Computed values

[r2SCAN+rVV10] wurtzite-type ZnO in bulk form, stress-free (remark: not checked against measurements): spontaneous polarization normal to (0001) (counted from the layered hexagonal structure) = 85.2 μC/cm²